| crystal | space group | case | functional | remark | result |
|---|---|---|---|---|---|
| two-atom system of uncharged Rb and Zr in free space | - | lowest-energy spin-unrestricted solution found | scalar-relativistic r²SCAN | - | expectation value of S² (2.2 Å apart) 3.79; expectation value of S² (2.4 Å apart) 3.80; expectation value of S² (2.6 Å apart) 3.81; expectation value of S² (2.8 Å apart) 3.82; expectation value of S² (3 Å apart) 3.83 |
| the gas-phase reaction Al(N(CH3)2)F2 → AlF2 + N(CH3)2 | - | - | a collision-limit estimate on ωB97M-V//PBE0-D3(BJ) with Lindemann falloff | not checked against measurements | log10 of an upper bound on the rate constant in s⁻¹ (300 °C, in 100 Pa of N2) -16.4 |
| clean Ru(0001) | - | reaction [C2H3O2]* + MoO2Cl2 → Cl* + [C2H3O2]MoO2Cl* at a full inhibitor layer of acetic acid (bound by AcOH → C2H3O2* + ½ H2; 7.6 per nm²), 1.57 nm² slab cell, gas phase at 10 Pa | transition-state theory on rev-vdW-DF2//r²SCAN+rVV10 | not checked against measurements; a lower path may exist; an unconfirmed saddle; the adsorbed precursor is ionized, so this holds only at about one per cell; the product can fall back, so it assumes a further step that takes 1 s; with estimated vibrations | log10 of the net rate per site in s⁻¹, ignoring competing reactions (250 °C) -19.4; log10 of the net rate per site in s⁻¹, ignoring competing reactions (400 °C) -18.1; log10 of the net rate per site in s⁻¹, ignoring competing reactions (550 °C) -17.3 |
| OH adlayer on the Mo(111) surface | - | surface cell area 1.2 nm² | rev-vdW-DF2 | at best metastable in rev-vdW-DF2 | mean formation energy per adsorbate (13.3 per nm², against H2O(g) and H2(g)) -1.12 eV |
| a-SiO₂ slab with 4.1 surface OH per nm² | - | reaction OH* + BuSH → SBu* + H2O (BuSH = butanethiol), 1.45 nm² supercell | HSE06-D3(BJ)//r²SCAN+rVV10 | not checked against measurements; one patch of a glass that a learned potential made; the slab has a lower form | reaction energy (from the separated reactants to the adsorbed products) 0.15 eV; reaction energy (from the separated reactants to the separated products) 0.21 eV; desorption energy of the gaseous product 0.06 eV |
| B-substituted wurtzite AlN (4.17% cation-site substitution) | - | (0001) film, -3% biaxial strain, one Al₄₆B₂N₄₈ SQS, single-domain | r²SCAN+rVV10 | not checked against measurements | piezoelectric constant e33 0.93 C/m²; piezoelectric constant e31 -0.75 C/m²; piezoelectric constant e15 -0.51 C/m²; piezoelectric constant e31,f of a clamped film -0.97 C/m² |
| gaseous Si(iBu)F2⁻ | - | singlet, anion of: difluoro(isobutyl)silicon | ωB97X-D3(BJ) | - | Hirshfeld charge on the Si atom -0.07 e; Hirshfeld charge on the isobutyl ligand -0.33 e; Hirshfeld charge on each F atom -0.29 e |
| gas-phase EI fragmentation pathway SiClBrI₂ + e⁻ → SiBrI₂ + Cl⁺ + 2e⁻ | - | - | B2GP-PLYP-D3(BJ)//ωB97X-D3(BJ) | not checked against measurements | thermochemical threshold energy at 0 K 17.16 eV |
| TiO₂ (anatase, 8 f.u.) with Ti partially replaced by 1 Sc and 1 Sb | - | most stable configuration found, fully relaxed cell, Cm symmetry, parent anatase axes a ≤ b | r²SCAN+rVV10 | not checked against measurements; the cell is polar, so this may be a frozen ferroelectric's response; includes local shifts around the defects | ionic polarization from formal charges 1.7 μC/cm² |
| the gas-phase ion-pair formation e⁻ + ZnCl(O2CH) → Zn(O2CH)⁺ + Cl⁻ + e⁻ | - | - | r²SCAN-D4//ωB97X-D3(BJ) | not checked against measurements | thermochemical threshold energy at 0 K 9.22 eV |
| clean W(110) | - | tetraisopropoxohafnium adsorbed on a full inhibitor layer of aniline (bound by aniline → C6H6N* + ½ H2; 2.0 per nm²), less one molecule per cell,, 1.48 nm² supercell | r²SCAN+rVV10 | - | shortest distance from the molecule's O to the surface's W 2.14 Å; shortest distance from the molecule's Hf to the surface's W 2.76 Å; height of the precursor's Hf above the undisturbed layer's top heavy atom 0.1 Å; net Bader charge of the adsorbed molecule -0.66 e |
| benzotriazole adsorbed on Si(100)-(2×1), with one Cl on each dimer atom | - | undissociated, 0.85 molecules/nm² | ωB97M-V//r²SCAN+rVV10 | not checked against measurements | adsorption energy (negative if bound) -0.47 eV |
| reaction HMe-amd* → Me-amd* + H* on Rh(111) | - | HMe-amd: N,N'-dimethylacetamidine, Me-amd: N,N'-dimethylacetamidinate | harmonic transition-state theory on RPBE//rev-vdW-DF2 | - | log10 of the forward rate constant in s⁻¹ (200 °C) 11.3; log10 of the forward rate constant in s⁻¹ (300 °C) 11.9; log10 of the forward rate constant in s⁻¹ (400 °C) 12.3; log10 of the backward rate constant in s⁻¹ (300 °C, per site at unit coverages) 5.9; log10 of the reaction probability per collision from the gas (300 °C) -6.9 |
| ligand redistribution In(CH₃)₃(g) + SiH₂Cl₂(g) → In(CH₃)₂Cl(g) + SiH₂ClCH₃(g) | - | - | transition-state theory with Eckart tunneling on ωB97M-V//ωB97X-D3(BJ) | not checked against measurements | log10 of the rate constant in cm³ molecule⁻¹ s⁻¹ (100 °C, high-pressure limit) -26.2; log10 of the rate constant in cm³ molecule⁻¹ s⁻¹ (200 °C, high-pressure limit) -23.9; log10 of the rate constant in cm³ molecule⁻¹ s⁻¹ (300 °C, high-pressure limit) -22.4; log10 of the rate constant in cm³ molecule⁻¹ s⁻¹ (400 °C, high-pressure limit) -21.3 |
| CH₃NCH* → CH₃N* + CH* on hex. MoSi₂(101̄1) (Si-term.) | - | - | harmonic transition-state theory on RPBE//rev-vdW-DF2 | the barrier may be too low, as DFT didn't follow the whole path | log10 of the forward rate constant in s⁻¹ (200 °C) 1.4; log10 of the forward rate constant in s⁻¹ (300 °C) 3.5; log10 of the forward rate constant in s⁻¹ (400 °C) 5.0; log10 of the backward rate constant in s⁻¹ (300 °C, per site at unit coverages) -0.6 |
| tetragonal (P42/nmc) Hf0.5Zr0.5O2 with Y on 12.5% of the cation sites and Ta on 12.5% of the cation sites | - | stress-free, one quasi-random Hf12Zr12Y4Ta4O64 cell | HSE06 on r²SCAN+rVV10 geometries | not checked against measurements | highest filled level relative to the polar Pca21 phase's (aligned at the anions) -0.11 eV; lowest empty level relative to the polar Pca21 phase's (aligned at the anions) 0.13 eV |
| polar HfO₂ (Pca2_1, No. 29) with 12.5% Y occupancy of the cation positions, the dopants grouped on adjoining sites and 3.12% of the O positions left empty to compensate | - | fully relaxed Hf₂₈Y₄O₆₂ supercell | r²SCAN+rVV10 | - | mean static permittivity (at fixed strain) 24.1; static permittivity along the long axis a (at fixed strain) 20.3; static permittivity along b (at fixed strain) 23.4; static permittivity along the polar axis c (at fixed strain) 28.6 |
| ScRh₆P₄ | P6̄ | structure optimized with r2SCAN | r²SCAN + Boltzmann transport with a constant mean free path | this method missed its lab check; so anisotropic that a polycrystal's value can lie far from the mean | ordinary weak-field Hall coefficient at 295 K (negative if electron-like) (field along a) -5.18 ×10⁻¹⁰ m³/C; ordinary weak-field Hall coefficient at 295 K (negative if electron-like) (field along c) -1.79 ×10⁻¹⁰ m³/C; ordinary weak-field Hall coefficient at 295 K (negative if electron-like) (averaged over directions) -4.05 ×10⁻¹⁰ m³/C |
| CI₂⁺ + Br + 2e⁻ channel in electron ionization of gaseous CBrI₂ | - | - | CCSD(T)//ωB97X-D3(BJ) | not checked against measurements | thermochemical threshold energy at 0 K 10.51 eV |
| gas-phase dissociative electron attachment e⁻ + SiI(NMe2) → SiI + NMe2⁻ | - | - | B2GP-PLYP-D3(BJ)//ωB97X-D3(BJ) | not checked against measurements | thermochemical threshold energy at 0 K 3.46 eV |
| •Ga≡N3 defect near the interface of SiO₂ on polar-face Al₀.₂₅Ga₀.₇₅N | - | Al₀.₂₅Ga₀.₇₅N side of interface 1 with SiO₂ (Al₀.₂₅Ga₀.₇₅N(0001), metal polarity), distance 0.5 Å | HSE | one site in one model; this method failed its lab check on Si and SiC | effective correlation energy U (charge 0) 0.51 eV |
| reaction 2 Ru(C6H6)(chd)(g) + 3 SiH4(g) → Ru2Si3(s) + 4 C6H6(g) + 8 H2(g) | - | chd: 1,3-cyclohexadiene | rev-vdW-DF2 | this method missed its lab check, putting depositions too far uphill | electronic reaction energy -5.68 eV; reaction free energy with each gas at 1 bar (200 °C) -10.27 eV; reaction free energy with each gas at 1 bar (300 °C) -11.09 eV; reaction free energy with each gas at 1 bar (400 °C) -11.93 eV |
| clean Si(001)-2×1, with one Ga atom in the nearest like top site that isn't bonded to the site | - | reaction Si2H6(g) → Si2H5* + H* (dissociative adsorption) at the two atoms of one dimer (bare Si and bare Si), 2.36 nm² cell | RPBE//r²SCAN+rVV10 | not checked against measurements | adsorption energy before reaction (negative if bound) 0.12 eV; reaction energy (from the separated reactants to the product) -1.63 eV |
| two-atom system of uncharged Ag and Ir in free space | - | most stable electronic state found, E = 0 for the dissociated atoms | scalar-relativistic MP2 | not checked against measurements; lacks spin-orbit coupling, which matters here | interaction energy (1.8 Å apart) 6.183 eV; interaction energy (2 Å apart) 0.916 eV; interaction energy (2.2 Å apart) -1.206 eV; interaction energy (2.4 Å apart) -1.868 eV |
| gaseous TiCl2(NMe2)2⁺ | - | doublet, cation of: dichlorobis(dimethylamido)titanium | ωB97X-D3(BJ) | - | Ti-Cl distance (center to ligand) 2.166 Å; shortest Ti-N distance (center to ligand) 1.850 Å; longest Ti-N distance (center to ligand) 1.996 Å; Cl-Ti-Cl angle 117 degrees; smallest Cl-Ti-N angle 108 degrees; largest Cl-Ti-N angle 113 degrees |
| Pt₂CuIn | P4/mmm | - | LAK | not checked against measurements | ballistic conductance per area (across the (001) plane) 0.585 ×10¹⁵ S/m²; ballistic conductance per area (across the (100) plane) 0.445 ×10¹⁵ S/m²; ballistic conductance per area (across the (110) plane) 0.452 ×10¹⁵ S/m²; ballistic conductance per area (across the (101) plane) 0.544 ×10¹⁵ S/m²; ballistic conductance per area (across the (111) plane) 0.521 ×10¹⁵ S/m²; ballistic conductance per area (mean over all planes) 0.506 ×10¹⁵ S/m² |
| perovskite SrTiO₃:Ba (3 Ba_Sr per 4 f.u.) | - | lowest arrangement found, (001) film clamped to the lattice of LaNiO3, space group P4mm, pseudocubic axes a ≤ b | GGA-PBEsol | the same calculation in r2SCAN+rVV10 missed its lab check; for one orientation of the dopants; the cell is polar, so this may be a frozen ferroelectric's response; r2SCAN+rVV10 missed a lab check of how strain shifts anatase's soft mode; omits the quantum motion that keeps real SrTiO3 non-polar | soft-mode frequency along a 179 cm-1; soft-mode frequency along b 179 cm-1; soft-mode frequency along c 160 cm-1; soft-mode share of the ionic permittivity along a 0.10; soft-mode share of the ionic permittivity along b 0.10; soft-mode share of the ionic permittivity along c 0.58 |
| the gas-phase dissociative ionization e⁻ + FeF2(CO) → FeF2⁺ + CO + 2 e⁻ | - | - | ωB97M-V//ωB97X-D3(BJ) | not checked against measurements | thermochemical threshold energy at 0 K 11.38 eV |
| clean monoclinic WO₃(001) | - | ordered monolayer of the phosphonic acid C12H11O3P (R-PO(OH)2 → RPO3H* + H*, R = biphenyl-4-yl, H* on a surface anion), molecules packed at 3.69 per nm², 2 to a cell | BEEF-vdW on rev-vdW-DF2 geometries | not checked against measurements; protons moved, so the layer isn't quite the equation's product | reaction energy per molecule (from the uncoated surface and the gas, negative if favourable) -1.85 eV |
| 4H-SiC | P63mc | N on C's site next to interstitial O, 4H polytype, charge 0, spin 1/2, on the quasi-cubic site of C, about Cs symmetry, nucleus: C with 4 Si at 1.88 to 1.90 Å, 3.57 Å from the atom with the most spin | PBEsol on HSE06 geometries | this charge is never the stable one | isotropic ¹³C hyperfine coupling a 26.0 MHz; axial ¹³C hyperfine coupling b (A∥ = a + 2b) 0.11 MHz; net spin on the atom (in its Voronoi cell) 0.005 electrons |
| the gas-phase reaction ZnCl(NHMe) → ZnHCl + HN=CH2 | - | - | ωB97M-V//PBE0-D3(BJ) | not checked against measurements | reaction enthalpy at 298 K 99.9 kJ/mol; Gibbs energy of reaction at 298 K and 1 bar 60 kJ/mol; Gibbs energy of reaction at 500 K and 1 bar 33 kJ/mol; Gibbs energy of reaction at 700 K and 1 bar 5 kJ/mol |
| a rearranged form of amorphous Al2O3 with OH, after replacing 1.8 OH per nm² by Cl | - | 1.11 nm² cell | rev-vdW-DF2//r²SCAN+rVV10 | a rebuilt layer, which a real surface needn't reach; one patch of a glass that a learned potential made | shift of the vacuum level from the unmodified surface (against the potential deep in the slab) 1.36 eV |